Within SevenNet-l3i5 (machine-learned potential), Ag3TlZrS4 (space group P-43m) (biaxial ε_∥ = +1%, (001) plane) is found to have an E_strained − E_unstrained of 0.729 meV atom⁻¹ and a mean in-plane stress σ_∥ (positive = tensile) of 0.411 GPa.

Within DFT-r2SCAN, Li2Ti7Nb6O30 (space group P3) (uniaxial strain ε = -3% along [1-100]) is found to have an E_strained − E_unstrained of 5.274 meV atom⁻¹ and a uniaxial stress (+ tensile, − compressive) of -4.870 GPa.

UOsGa5 (space group P4/mmm) (under biaxial strain of +3% in the (100) plane, other dimensions fixed) was studied in CHGNet 0.3.0 (machine-learned potential), where its E_strained − E_unstrained equals 17.43 meV atom⁻¹ and its mean in-plane stress σ_∥ (positive = tensile) equals 4.908 GPa.

manganese tetraboride (space group Pnnm) (uniaxial strain ε = -1.5% along [001]) was studied in MACE-MPA-0 (machine-learned potential), where its E_strained − E_unstrained equals 1.518 meV atom⁻¹ and its uniaxial stress (+ tensile, − compressive) equals -4.464 GPa.

Cr2Hf2C3 (space group R3m) (biaxial ε_∥ = -1%, (10-10) plane) was studied in PET-OMat-S (machine-learned potential), where its E_strained − E_unstrained equals 2.339 meV atom⁻¹ and its mean in-plane stress σ_∥ (positive = tensile) equals -3.366 GPa.

Within DFT-r2SCAN, Ga4AlInN6 (space group R3) (biaxial ε_∥ = +1%, (11-20) plane) is found to have an E_strained − E_unstrained of 2.586 meV atom⁻¹ and a mean in-plane stress σ_∥ (positive = tensile) of 3.633 GPa.

PdNiIn2Bi (space group P3m1) (under biaxial strain of +2.25% in the (10-10) plane, other dimensions fixed) was studied in PET-OMat-S (machine-learned potential), where its E_strained − E_unstrained equals 9.733 meV atom⁻¹ and its mean in-plane stress σ_∥ (positive = tensile) equals 3.046 GPa.

anti-ThCr2Si2-type Gd2BiO2 (under +4.5% shear between [001] and [100]) was studied in PET-OMat-S (machine-learned potential), where its E_strained − E_unstrained equals 3.220 meV atom⁻¹ and its shear component of the stress tensor equals 1.062 GPa.

Within DFT-PBEsol, Ga2Al4N3P3 (space group Cm) (biaxial ε_∥ = -1%, (100) plane) is found to have an E_strained − E_unstrained of 2.291 meV atom⁻¹ and a mean in-plane stress σ_∥ (positive = tensile) of -2.409 GPa.

Within EAM (force field), TaCo2 (space group Fd-3m) (biaxial ε_∥ = -0.75%, (001) plane) is found to have an E_strained − E_unstrained of 1.137 meV atom⁻¹ and a mean in-plane stress σ_∥ (positive = tensile) of -1.881 GPa.

stannite CZGSe (space group I-42m) (biaxial ε_∥ = +1.5%, (110) plane) was studied in DFT-r2SCAN, where its E_strained − E_unstrained equals 3.759 meV atom⁻¹ and its mean in-plane stress σ_∥ (positive = tensile) equals 1.813 GPa.

Within Stillinger-Weber (force field), ordered Cd0.5Hg0.5S0.5Te0.5 (space group P3m1) (under biaxial strain of +1.5% in the (11-20) plane, other dimensions fixed) is found to have an E_strained − E_unstrained of 4.652 meV atom⁻¹ and a mean in-plane stress σ_∥ (positive = tensile) of 1.661 GPa.

Mg3TiRh4 (space group P4/mmm) (uniaxial strain ε = +2.4% along [001]) was studied in PET-OMAD-S (machine-learned potential), where its E_strained − E_unstrained equals 3.568 meV atom⁻¹ and its uniaxial stress (+ tensile, − compressive) equals 3.236 GPa.

Within DFT-PBEsol, InAlO3 (space group R3c) (-3% biaxial strain in the (10-10) plane) is found to have an E_strained − E_unstrained of 19.17 meV atom⁻¹ and a mean in-plane stress σ_∥ (positive = tensile) of -10.29 GPa.

Within BEEF-vdW, Nb3VSe10 (space group Pm) (under biaxial strain of +2% in the (001) plane, other dimensions fixed) is found to have an E_strained − E_unstrained of 5.056 meV atom⁻¹ and a mean in-plane stress σ_∥ (positive = tensile) of 1.411 GPa.

Within rev-vdW-DF2, SnPSe (space group Pnna) (biaxial ε_∥ = -2%, (001) plane) is found to have an E_strained − E_unstrained of 4.832 meV atom⁻¹ and a mean in-plane stress σ_∥ (positive = tensile) of -1.438 GPa.